Calculated properties

We ran HSE06 on Ge incorporated on the Si sublattice (site 3 of 9) in ordered Sn$_{0.25}$Si$_{0.75}$ (space group P3m1, #156) (1 in 27) and found that its substitution energy is -0.06 eV. We ran HSE06 on a (11-20)-oriented AgCaPdZn surface (space group R3m, #160) (4.4 Å film) (remark: doubtful) and found that its work function is 3.88 eV. When AlGa$_{2}$In$_{2}$N$_{7}$Sc$_{2}$ (space group Cm, #8) is calculated with TPSS (remark: doubtful: it includes the strain energy of another functional's geometry), the energy of mixing from Sc2In2Ga3N7 and Sc2In2Al3N7 in the Cm structure is 1.273 meV/atom. When BCaLa$_{2}$Sn (space group C2/m, #12) is calculated with PET-OMAD-S (machine-learned potential), the volume is 27.7 Å³ per atom. When a (10-10)-oriented F$_{6}$MnPt surface (space group R-3, #148) (6.0 Å film) is calculated with r2SCAN (remark: not the ground state), the surface energy is 0.47 J/m². We ran HSE06 on Cu$_{3}$Pd (space group P6$_{3}$/mmc, #194) and found that its density of states within about 0.4 eV of the Fermi level is 0.237 states/eV per atom. When Re incorporated on the Sr sublattice (9-fold site) in n = 2 Ruddlesden–Popper O$_{7}$Sr$_{3}$Ti$_{2}$ (1 in 12) is calculated with r2SCAN, the net spin moment of the cell is 1 μB. When a (100)-oriented CuTeY$_{2}$ surface (space group Cmcm, #63) (8.1 Å film) is calculated with WC, the work function is 2.92 eV.